Simulation summary

At the PBEsol level, alpha-PbO2-type GeO₂ [Pbcn] shows an E_form of -1.76 eV/atom. Experiment gives GeO2 (hexagonal, P3121) a formation enthalpy of -1.904 eV/atom (298 K).
According to r2SCAN, orthorhombic In4 La1 Ru1 [Pmma] has an E_form of -0.46 eV/atom.